First-principles data

crystal & space group & method & formation energy [eV per atom] \\
\hline
Sc$_{3}$SiSe$_{2}$ & C2/c & r2SCAN meta-GGA & -1.54 \\